Simulation summary

Within r2SCAN meta-GGA, Fe3GaC (space group R-3m) is found to have a bulk modulus of 159 GPa. Within DFT (PBEsol), the Sc3Hf3Ru8Bi2(211) surface (space group Pm-3m) is found to have a work function of 3.98 eV. Within r2SCAN meta-GGA, HgW7Si14N28 (space group P-6) is found to have a density of 5.39 g/cm³, an energy above competing phases of 13 meV/atom and a cohesive energy of 6.18 eV/atom. MgAu3 (space group I4/mmm) was studied in r2SCAN meta-GGA, where its shear modulus equals 35 GPa and its Young's modulus equals 97 GPa. Within DD-RSH-CAM with spin-orbit coupling, KNaHfGeO5 (space group P21) is found to have a computed excess of the least direct gap over the band gap by DD-RSH-CAM of 0.09 eV. Ta4HgC2PS2 (space group P-6m2) was studied in r2SCAN meta-GGA, where its density equals 10.43 g/cm³, its cohesive energy equals 6.50 eV/atom and its states at Fermi level equals 0.387 per eV per atom. Within r²SCAN+rVV10, K5In4Br9 (space group I4/mmm) is found to have a shear modulus of 7 GPa and a Young's modulus of 19 GPa. Ta on Sn's site in SnF4 (space group I4/mmm) was studied in the study of a defect (r²SCAN+rVV10, against HSE06's band edges, with one trapped carrier's self-interaction removed), where its defect's formation energy in mid-gap, under the growth that favours it equals -0.76 eV. When Cd (P63/mmc) is measured, the work function is 4.1 eV (value at 0 K). The (10-10) surface of hcp Cd (space group P63/mmc) was studied in r²SCAN+rVV10, where its work function equals 4.07 eV. Measurements on Mg2Sn (Fm-3m) find a formation enthalpy of -80.4 kJ/mol, or -0.278 eV/atom (298 K, derived from thermodynamic data). Within r2SCAN meta-GGA, antifluorite dimagnesium stannide (space group Fm-3m) is found to have a formation energy of -0.26 eV/atom. Within r2SCAN meta-GGA, Ti3SnO8 (space group P2) is found to have a depth of the self-trapped hole's level of 1.72 eV, a hole self-trapping energy of 0.57 eV and a depth of the level of a hole self-trapped on O of 1.72 eV. AuMoN2 (space group P63/mmc) was studied in DFT (PBEsol), where its bulk modulus equals 252 GPa. Na2MgSn (space group P63/mmc) was studied in r2SCAN meta-GGA, where its formation energy equals -0.28 eV/atom. LiCa6Cu5BiP5 (space group P-62m) was studied in r²SCANh, where its net magnetic moment equals 0.00 μB/atom. Within HSE06 hybrid DFT, Li3CuGaAl3Ge8N16 (space group P1) is found to have a computed band gap of 2.87 eV. Lu3TaO7 (space group P21/c) was studied in HSE06 hybrid DFT, where its computed band gap equals 5.34 eV. Within r²SCAN+rVV10, the elpasolite Cs2NaScBr6(111) surface (space group Fm-3m) is found to have a surface energy of 0.28 J/m2. When Nd2O3 (P-3m1) is measured, the formation enthalpy is -1809.4 kJ/mol (298 K). C-type neodymium sesquioxide was studied in HSE06 hybrid DFT, where its formation energy equals -3.46 eV/atom. In experiments on ZnTiO3 (R-3), the band gap is 3.1 eV. Within HSE06 hybrid DFT, ZnTiO3 (zinc metatitanate) (space group Imma) is found to have a computed band gap of 4.06 eV. PdAgAu (space group Imm2) was studied in r2SCAN meta-GGA, where its volume equals 16.5 Å³/atom. TiNb2Co2NiSi3 (space group Pnma) was studied in r2SCAN meta-GGA, where its formation energy equals -0.74 eV/atom. The (001) surface of K3Sr2Ca2Bi3F20 (space group I41/amd) was studied in r2SCAN meta-GGA, where its ionization energy equals 6.95 eV. Within BEEF-vdW against the same mixture relaxed again, Hf10Ga3C6 (space group Pm) (compare: mixture) is found to have an energy in BEEF-vdW above the mixture of its competing phases of 104 meV per atom. Within RPBE, the Pd3B(001) surface (space group Pnma) is found to have an adsorption energy of O by RPBE of -0.22 eV, an adsorption energy of CO by RPBE of -0.99 eV and an adsorption energy of O less that of CO by RPBE of 0.77 eV.